We ran LDA on a neutral Si interstitial in hexagonal Sc2Y2Si3 in P-6m2 (28-atom host supercell, chemical potentials taken from the elemental phases) (remark: doubtful: it includes the strain energy of another functional's geometry) and found that its formation energy E_f is -1.0 eV.
We ran PBEsol on the (111) surface of W in Im-3m (4.6 Å film) and found that its vacuum work function is 4.1 eV. In experiments on the (111) surface of W (Im-3m), the work function is 4.47 eV (bcc, single crystal, (111) face, field emission retarding potential).
We ran PBEsol on hexagonal Zr3Hf in P6_3/mmc and found that its lattice constant a is 6.351 Å, its c lattice constant is 5.085 Å, its ρ_calc is 8.453 g/cm³, its average nearest-neighbour interatomic distance is 3.132 Å and its minimum distance between any two atoms is 3.132 Å.
When Hg at the In position (site 2 of 5) in monoclinic AlIn5P6 in Pm (substituted fraction x = 1/10) is calculated with WC, the calculated widest gap in the density of states around EF is 0.457 eV and the calculated occupied-unoccupied gap is 0.000 eV.